First-principles data

BiSn₄Te₂Se [P2/m]
functional: r2SCAN+rVV10
elastic modulus c44: 35.7 GPa
elastic modulus c55: 31.8 GPa
elastic modulus c66: 24.6 GPa
elastic modulus c15: -12.8 GPa
elastic modulus c25: 14.2 GPa
elastic modulus c35: 0.3 GPa

C₁₀H₁₂ClN₃O [P1̄]
functional: r2SCAN+rVV10
elastic modulus c11: 22.6 GPa
elastic modulus c12: 4.4 GPa
elastic modulus c13: 8.2 GPa
elastic modulus c22: 40.9 GPa
elastic modulus c23: 9.8 GPa
elastic modulus c33: 31.4 GPa

MgMo₂O₂(PO₄)₂ [P1̄]
functional: r2SCAN+U
elastic modulus c44: 106 GPa
elastic modulus c55: 83.3 GPa
elastic modulus c66: 43.3 GPa
elastic modulus c14: -6.6 GPa
elastic modulus c15: 17.8 GPa
elastic modulus c16: 5.7 GPa

PuWC2 [Pnma]
functional: r2SCAN meta-GGA
elastic modulus c11: 423 GPa
elastic modulus c12: 121 GPa
elastic modulus c13: 144 GPa
elastic modulus c22: 301 GPa
elastic modulus c23: 150 GPa
elastic modulus c33: 411 GPa

BeCdGe₂P₄ [I4̄]
functional: r2SCAN meta-GGA
elastic modulus c16: 0.7 GPa

GdNiAl4 [Cmcm]
functional: r2SCAN meta-GGA
elastic modulus c11: 191 GPa
elastic modulus c12: 43.0 GPa
elastic modulus c13: 74.3 GPa
elastic modulus c22: 193 GPa
elastic modulus c23: 53.1 GPa
elastic modulus c33: 153 GPa

Ba₃ScIr₂O₉ [P3̄m1]
functional: r2SCAN meta-GGA
elastic modulus c11: 290 GPa
elastic modulus c12: 115 GPa
elastic modulus c13: 113 GPa
elastic modulus c33: 291 GPa
elastic modulus c44: 87.7 GPa
elastic modulus c14: 1.6 GPa

LiNiO₂ [C2/m]
functional: r2SCAN+U
elastic modulus c11: 271 GPa
elastic modulus c12: 81.1 GPa
elastic modulus c13: 55.6 GPa
elastic modulus c22: 370 GPa
elastic modulus c23: 64.7 GPa
elastic modulus c33: 219 GPa

RuO₃ [P6₃22]
functional: r2SCAN meta-GGA
elastic modulus c11: 274 GPa
elastic modulus c12: 105 GPa
elastic modulus c13: 126 GPa
elastic modulus c33: 334 GPa
elastic modulus c44: 181 GPa

Sc₈C₃NSe₃ [R3̄m]
functional: r2SCAN meta-GGA
elastic modulus c11: 236 GPa
elastic modulus c12: 65.2 GPa
elastic modulus c13: 59.3 GPa
elastic modulus c33: 207 GPa
elastic modulus c44: 83.4 GPa
elastic modulus c14: -13.2 GPa

Fe₂(SeO₄)₃ [P2₁/c]
functional: r2SCAN+U
elastic modulus c44: 31.1 GPa
elastic modulus c55: 35.8 GPa
elastic modulus c66: 45.5 GPa
elastic modulus c15: 5.5 GPa
elastic modulus c25: 3.8 GPa
elastic modulus c35: 8.2 GPa

Ca14LaMg [P4/mmm]
functional: r2SCAN meta-GGA
elastic modulus c11: 38.0 GPa
elastic modulus c12: 1.4 GPa
elastic modulus c13: 16.0 GPa
elastic modulus c33: 22.9 GPa
elastic modulus c44: 18.5 GPa
elastic modulus c66: 5.3 GPa

Sr₃LaTe₄ [Cmmm]
functional: r2SCAN+rVV10
elastic modulus c11: 72.7 GPa
elastic modulus c12: 10.4 GPa
elastic modulus c13: 43.1 GPa
elastic modulus c22: 105 GPa
elastic modulus c23: 10.4 GPa
elastic modulus c33: 73.3 GPa

Ag₅BiSe₄ [Immm]
functional: r2SCAN meta-GGA
elastic modulus c11: 78.1 GPa
elastic modulus c12: 50.9 GPa
elastic modulus c13: 39.1 GPa
elastic modulus c22: 88.4 GPa
elastic modulus c23: 42.4 GPa
elastic modulus c33: 96.3 GPa

Hf2Te3S [C2/m]
functional: r2SCAN+rVV10
elastic modulus c44: 23.9 GPa
elastic modulus c55: 22.5 GPa
elastic modulus c66: 17.3 GPa
elastic modulus c15: -11.2 GPa
elastic modulus c25: -6.1 GPa
elastic modulus c35: -21.1 GPa

Ag₂AuSn₄ [C2/m]
functional: r2SCAN meta-GGA
elastic modulus c11: 109 GPa
elastic modulus c12: 48.2 GPa
elastic modulus c13: 52.6 GPa
elastic modulus c22: 97.2 GPa
elastic modulus c23: 62.6 GPa
elastic modulus c33: 97.5 GPa